Simulation summary

PBEsol ΔSCF on r2SCAN geometries predicts that Si on Hf's site next to interstitial H in HfSiO4 [I41/amd] (charge +1, atom: O with 1 H at 1.00 Å, 1 Si at 1.66 Å and 1 Hf at 2.38 Å, 1.0 Å from the defect) (remark: such values missed their lab check) has a binding-energy shift of the O 1s photoemission peak from its position in the defect-free material of 1.61 eV.
DD-r2SCAN predicts that Ca at the Ga position next to B at the Ga position in wurtzite GaN (total magnetic moment 1 μB for q = 0 and 0 μB for q = -1) has a ΔQ in the one-dimensional configuration coordinate diagram (0/-1) of 2.20 amu^½ Å and a peak atomic displacement for the 0/-1 charge-state pair of 0.22 Å.
G0W0@ωB97X-D3(BJ)//ωB97X-D3(BJ) gives gaseous Pt(CO) (name: carbonylplatinum) (remark: not checked against measurements) an IE of occupied level 1, numbered from the top with degenerate levels merged of 8.9 eV, an IE of occupied level 2, numbered from the top with degenerate levels merged of 9.1 eV, an IE of occupied level 3, numbered from the top with degenerate levels merged of 10.4 eV, an IE of occupied level 4, numbered from the top with degenerate levels merged of 15.9 eV, an IE of occupied level 5, numbered from the top with degenerate levels merged of 16.7 eV and an IE of occupied level 6, numbered from the top with degenerate levels merged of 19.3 eV.
optB88-vdW on rev-vdW-DF2 geometries gives an ordered monolayer of the phosphonic acid C12H11O3P (R-PO(OH)2 → RPO3H* + ½ H2, R = biphenyl-4-yl) on clean silver (111) surface (2-molecule cell, 4.63 molecules/nm²) (remark: not checked against measurements; noisy by about 0.05 eV) a WF of the uncoated surface of 4.79 eV.
DD-PBE0 on HSE06 geometries predicts that an In-on-P antisite defect in cubic InP [F4̄3m, cubic] (charge 0, spin 1, about C3v symmetry, nucleus: In with 4 In at 2.65 to 2.79 Å, part of the defect and with the most spin) (remark: the isotropic part lacks core polarization) has an A_iso(¹¹⁵In) of -148 MHz and a ¹¹⁵In dipolar hyperfine coupling T (A∥ = A_iso + 2T) of -68.7 MHz.
G0W0@ωB97X-D3(BJ)//ωB97X-D3(BJ) predicts that gaseous CuCl(CO) (name: carbonylchlorocopper) (remark: not checked against measurements) has an IE of occupied level 7, numbered from the top with degenerate levels merged of 18.2 eV, an IE of occupied level 8, numbered from the top with degenerate levels merged of 21.1 eV, an IE of occupied level 9, numbered from the top with degenerate levels merged of 23.3 eV and an IE of occupied level 10, numbered from the top with degenerate levels merged of 37.3 eV.
r2SCAN+rVV10 on rescaled rev-vdW-DF2 geometries gives Ta in place of one Ti atom 1.3 Å below the Si-terminated C49-TiSi2(021) surface (axes a < c < b) (remark: the same calculation in rev-vdW-DF2 missed its lab check on pure metals; the real surface would probably be partly covered by its own adatoms) a reaction energy ΔE for host + Ta(s) → Ta-substituted host + Ti(s) of 0.50 eV and a segregation energy E_seg with respect to the same type of site at a depth of 4.5 Å (negative if this site is favoured) of -0.08 eV.
r2SCAN+rVV10 gives the band of the antisymmetric Si-N stretch of NH bonded to two Si (2 modes per cell) at the reacting site before the step N-H* + MoCl5 → N-MoCl4* + HCl on (0001) surface of β-Si₃N₄ bearing 6.0 NH₂ and 6.0 NH per square nanometer (1.5 nm² supercell) an average length of the stretching bonds of 1.709 Å and a bond-projected interatomic force constant in Cartesian coordinates of 20.4 eV/Å².
LAK on r2SCAN geometries gives an O atom (bonded to 2 In, 1 Ga and 1 Zn; to 3 In without the defect; 3.93 Å from the defect) at an O vacancy (charge 0; the missing O was bonded to 3 In and 1 Zn; nearest metals In at 1.8 Å, Zn at 2.1 Å, In at 2.3 Å, In at 2.3 Å and Ga at 3.3 Å) in amorphous In-Ga-Zn oxide (In:Ga:Zn = 2:1:1) (remark: such values missed their lab check; a learned potential made the glass) a ¹⁷O quadrupolar coupling constant C_Q of 2.45 MHz.
RPBE//r2SCAN+rVV10 gives the reaction Al(CH3)2* → AlCH3* + CH3(g) (desorption of a radical) at a surface As atom on otherwise uncovered (110) surface of GaAs (surface cell area 1.35 nm²) (remark: not checked against measurements) an E_des of 2.48 eV.
r2SCAN+rVV10 predicts that lithium and hafnium co-doped zinc blende AlN, 2.08 at.% Li and 4.17 at.% Hf on the cation sublattice (no applied stress, one SQS realization with cell contents Al₄₅Hf₂LiN₄₈) (remark: not checked against measurements) has a unit-cell parameter a of 4.394 Å.
rev-vdW-DF2 gives the reaction CH4* → CH3* + H* on Al/Cu-terminated θ-CuAl2(101) (remark: not checked against measurements) a ΔE of reaction with adsorbates at infinite separation of 0.14 eV.
DFT-r2SCAN predicts that cleavage on the (01-11) plane of Al₂O₃ [R3̄c, rhombohedral] (corundum-type structure, a corrugated cut whose sides interlock by 0.44 Å, with O outermost on both sides) (remark: this cut was chosen for its relaxed work, and a flat one may break fewer bonds) has a tensile stress across the cleavage plane when rigidly opened by 1.4 Å of 21.4 GPa, a tensile stress across the cleavage plane when rigidly opened by 1.9 Å of 11.0 GPa, a tensile stress across the cleavage plane when rigidly opened by 2.6 Å of 4.20 GPa and a tensile stress across the cleavage plane when rigidly opened by 3.6 Å of 1.04 GPa.
r2SCAN on HSE06 geometries gives Ti at the Mg position next to Al at the Mg position in B1 MgO (charge 0, spin 3/2, about C2v symmetry, nucleus: Ti with 6 O at 2.23 to 2.24 Å, part of the defect and with the most spin) (remark: transition-metal guests' couplings missed their lab check; the orbital term is left out, and may be large; in a test radical the isotropic part was over 25% off the all-electron value) a dipolar hyperfine constant T for ⁴⁷Ti (A∥ = a_iso + 2T) of -1.30 MHz.
harmonic transition-state theory on RPBE//rev-vdW-DF2 gives the reaction Ta(NH2)Cp(CO)3* → Ta(NH2)Cp(CO)2* + CO* on N-terminated ε-TaN(10-11) (remark: no saddle was found on the path) a log₁₀ of the forward rate constant kf (s⁻¹) at 200 °C of 13.0, a log₁₀ of the forward rate constant kf (s⁻¹) at 300 °C of 13.1, a log₁₀ of the forward rate constant kf (s⁻¹) at 400 °C of 13.1 and a log10 of the reverse reaction rate per site in s⁻¹ at unit coverages and 300 °C of -0.8.
one-shot HSE06 on r2SCAN+rVV10 orbitals and geometries gives an isolated slab of 6 cation layers cleaved from bulk rutile TiO₂ (P42/mnm) along the (110) plane (2×1 supercell, non-passivated, 1 Mg_Ti and 1 V_O in each 38 Å² cell, dopants placed in the interior (middle) layers) (remark: not checked against measurements) a solution energy (taking up rock-salt MgO and giving off rutile TiO2) of 1.384 eV per Mg.